DFT results

crystal	case	method	remark	shortest intracluster Rh–Rh distance [Å]	d_min to surface O [Å]	sum of the Bader charges of the cluster atoms [e]	net spin magnetization of the cluster by Hirshfeld partitioning [μB]	cluster–support adhesion energy, E_adh (gas-phase cluster fixed in the adsorbed geometry as reference, positive for binding) [eV]
Rh_4 cluster on the hydroxylated (-111) surface of monoclinic HfO2 with 2.3 nm⁻² terminal OH and 2.3 nm⁻² bridging OH	most stable of the structures adsorbed flat	r²SCAN+rVV10	the flat form isn't level	2.43	1.96	0.12	2.0	4.91
Rh_4 on clean hexagonal La2O3(0001)	most stable of the structures adsorbed flat	r²SCAN+rVV10	-	2.50	2.03	-0.05	5.6	5.57